DFT results

According to DD-r2SCAN + one-dimensional multiphonon theory with HSE06 coupling, an As-on-Ga antisite ($\mathrm{As_{Ga}}$) in zinc-blende gallium arsenide in F$\bar{4}$3m (spin state with total moment 0 μB for defect charge +2 and 1 μB for defect charge +1) (remark: other routes probably dominate; depends on where the coupling is taken; such values missed their lab check badly, and real capture can be far faster) has a σ$_p$(T = 300 K) for direct multiphonon capture of a hole at a defect of charge +1 of 4.7e-19 cm². At the DD-RSH-CAM level, interstitial Na ($\mathrm{Na_{i}}$) in trigonal tellurium (remark: a lower state may be missing; this method missed its lab check) shows a maximum stable charge state of 1 e and a minimum stable charge state of 0.00 e.